Simulation summary

* scheelite-type lead molybdenum oxide: DFT (r2SCAN) theoretical band gap 2.99 eV
* VSe (P63/mmc): DFT (r2SCAN) bulk modulus 84 GPa